With detailed balance with unit sticking on RPBE//rev-vdW-DF2, we obtain for MoF6(ads) on β-Mo2N(001) (Mo/N-term.) (remark: the same calculation in rev-vdW-DF2 missed its lab check on binding energies) a log10 k_des (s⁻¹) at 200 °C of -10.2, a log10 k_des (s⁻¹) at 300 °C of -5.6 and a log10 k_des (s⁻¹) at 400 °C of -2.4.

Calculations on MoO2I2/Mo5Si3(110) (Si-terminated) with detailed balance with unit sticking on RPBE//rev-vdW-DF2 (remark: the same calculation in rev-vdW-DF2 missed its lab check on binding energies) yield a log10 k_des (s⁻¹) at 200 °C of 3.3, a log10 k_des (s⁻¹) at 300 °C of 5.9 and a log10 k_des (s⁻¹) at 400 °C of 7.7.

Calculations on AlH2(acac) adsorbed on Ir(111) (acac: acetylacetonate) with detailed balance with unit sticking on r2SCAN+rVV10//rev-vdW-DF2 (remark: the same calculation in rev-vdW-DF2 missed its lab check on binding energies; a bond is so stretched that an adsorbate may be little more than its pieces) yield a log10 k_des (s⁻¹) at 200 °C of -28.7, a log10 k_des (s⁻¹) at 300 °C of -20.7 and a log10 k_des (s⁻¹) at 400 °C of -15.0.

Calculations on dmbd adsorbed on Ru(0001) (dmbd: 2,3-dimethylbutadiene) with detailed balance with unit sticking on rev-vdW-DF2 (remark: this method missed its lab check on binding energies) yield a log10 k_des (s⁻¹) at 200 °C of -9.0, a log10 k_des (s⁻¹) at 300 °C of -4.2 and a log10 k_des (s⁻¹) at 400 °C of -0.8.

With detailed balance with unit sticking on r2SCAN+rVV10//rev-vdW-DF2, we obtain for (CH3)3CNH2 adsorbed on Si-terminated tetragonal MoSi2(112) (remark: the same calculation in rev-vdW-DF2 missed its lab check on binding energies) a log10 k_des (s⁻¹) at 200 °C of 2.2, a log10 k_des (s⁻¹) at 300 °C of 4.8 and a log10 k_des (s⁻¹) at 400 °C of 6.5.

With detailed balance with unit sticking on RPBE//rev-vdW-DF2, we obtain for AlH2(N,N′-dimethylacetamidinate) adsorbed on Al/Ir-terminated IrAl(110) (Me-amd: N,N'-dimethylacetamidinate) (remark: the same calculation in rev-vdW-DF2 missed its lab check on binding energies; a bond is so stretched that an adsorbate may be little more than its pieces) a log10 k_des (s⁻¹) at 200 °C of -14.3, a log10 k_des (s⁻¹) at 300 °C of -8.8 and a log10 k_des (s⁻¹) at 400 °C of -5.0.

Calculations on SiF4 adsorbed on Ru/Si-terminated CsCl-type RuSi(110) with detailed balance with unit sticking on optB88-vdW//rev-vdW-DF2 (remark: the same calculation in rev-vdW-DF2 missed its lab check on binding energies) yield a log10 k_des (s⁻¹) at 200 °C of 12.3, a log10 k_des (s⁻¹) at 300 °C of 12.7 and a log10 k_des (s⁻¹) at 400 °C of 12.8.

Calculations on SiHCl3 adsorbed on Si-terminated C49-TiSi2(021) (axes a < c < b) with detailed balance with unit sticking on rev-vdW-DF2 (remark: this method missed its lab check on binding energies) yield a log10 k_des (s⁻¹) at 200 °C of 12.9, a log10 k_des (s⁻¹) at 300 °C of 13.3 and a log10 k_des (s⁻¹) at 400 °C of 13.6.